DFT results

PBEsol predicts that the Ta4WRu (110) surface in P4/mmm, No. 123 (film thickness 6.8 Å) has a surface energy per unit area of 3.06 J m⁻².

HSE06 predicts that CrIn2Se2S2 in Imma, No. 74 (remark: doubtful: it includes the strain energy of another functional's geometry) has an alloy formation enthalpy from the Imma parent compounds CrIn2Se4 and CrIn2S4 of 1.077 meV atom⁻¹.